First-principles data

With SevenNet-l3i5 (machine-learned potential), we obtain for AgBi2S3Br(010) (P21/m, No. 11) (thickness t = 4.0 Å) a surface energy of 0.12 J/m2.
With DFT (r2SCAN), we obtain for anti-rutile Ti2N(001) (thickness t = 6.1 Å) (remark: doubtful: it includes the strain energy of another functional's geometry) a surface energy of 2.85 J/m2.
In the lab, Ta (Im-3m) shows a mean surface energy of 2.5 J/m² (solid at melting point). With PET-OMat-S (machine-learned potential), we obtain for α-Ta(111) (thickness t = 6.6 Å) a surface energy of 2.62 J/m2.
Calculations on Mg3SSe2(100) (I-4m2, No. 119) (thickness t = 8.3 Å) with DFT (r2SCAN) (remark: doubtful: it includes the strain energy of another functional's geometry) yield a surface energy of 0.57 J/m2.
With PET-MAD-S 1.6 (machine-learned potential), we obtain for Mg2Cd2Se3Te(11-20) (P3m1, No. 156) (thickness t = 8.8 Å) a surface energy of 0.34 J/m2.
With PET-OMat-S (machine-learned potential), we obtain for the (11-20) surface of TiS (P-6m2) (9.8 Å film) a surface energy of 1.43 J/m2.
With DFT (PBEsol), we obtain for the (001) surface of Pd2SiGe (P21) (21.4 Å film) (remark: doubtful: it includes the strain energy of another functional's geometry) a surface energy of 0.95 J/m2.
With SevenNet-0 (machine-learned potential), we obtain for the (11-20) facet of tantalum niobium nitride TaNbN2 (P-6m2, No. 187) (thickness t = 4.4 Å) a surface energy of 2.11 J/m2.
With PET-OMat-S (machine-learned potential), we obtain for the (11-20) surface of Si2CGe (P3m1) (3.5 Å film) a surface energy of 0.65 J/m2.
With PET-OMAD-S (machine-learned potential), we obtain for the (010) facet of TiMo2 intermetallic (Fmmm, No. 69) (thickness t = 4.6 Å) a surface energy of 2.46 J/m2.
Calculations on the (10-10) surface of TaN (P-62m) (6.0 Å film) with PW91 (remark: doubtful: it includes the strain energy of another functional's geometry) yield a surface energy of 3.39 J/m2.
With DFT (r2SCAN), we obtain for the (001) facet of barium copper oxide Ba2CuO3 (Immm, No. 71) (thickness t = 6.5 Å) (remark: doubtful: it includes the strain energy of another functional's geometry) a surface energy of 0.45 J/m2.
Calculations on C49 TiSi2(001) (thickness t = 8.9 Å) with DFT (r2SCAN) (remark: doubtful: it includes the strain energy of another functional's geometry) yield a surface energy of 1.66 J/m2.
Calculations on the (11-20) facet of NiAl3 intermetallic (R-3m, No. 166) (thickness t = 8.6 Å) with DFT (PBEsol) yield a surface energy of 1.54 J/m2.
Calculations on the (110) facet of Au2CuSn intermetallic (P4mm, No. 99) (thickness t = 7.5 Å) with PET-OMAD-S (machine-learned potential) yield a surface energy of 0.58 J/m2.
Calculations on Pt2Mo-type VNi2(010) (thickness t = 8.9 Å) with MACE-MPA-0 (machine-learned potential) yield a surface energy of 2.88 J/m2.
Calculations on HgZn4Se4Te(100) (Imm2, No. 44) (thickness t = 8.4 Å) with SevenNet-l3i5 (machine-learned potential) yield a surface energy of 0.26 J/m2.
With EAM (force field), we obtain for the (110) surface of Fe2PtPd (Pmmm) (6.6 Å film) a surface energy of 2.00 J/m2.
Calculations on ZrTiGe2Si2(110) (F222, No. 22) (thickness t = 4.3 Å) with DFT (PBEsol) yield a surface energy of 1.43 J/m2.
Calculations on the (10-10) facet of vanadium molybdenum nitride VMoN2 (P-3m1, No. 164) (thickness t = 9.7 Å) with PW91 (remark: doubtful: it includes the strain energy of another functional's geometry) yield a surface energy of 2.01 J/m2.
Calculations on the (111) surface of PtCu3 (Pm-3m) (6.5 Å film) with DFT (r2SCAN) yield a surface energy of 1.64 J/m2.
Calculations on w-AlN(11-20) (thickness t = 7.8 Å) with PBE+D3 (remark: doubtful: it includes the strain energy of another functional's geometry) yield a surface energy of 2.74 J/m2.
Calculations on anti-NiAs-type NbN(11-20) (thickness t = 8.9 Å) with LDA (VWN) (remark: doubtful: it includes the strain energy of another functional's geometry) yield a surface energy of 3.12 J/m2.
With DFT (PBE), we obtain for NaBiSSe(11-20) (R3m, No. 160) (thickness t = 8.3 Å) a surface energy of 0.34 J/m2.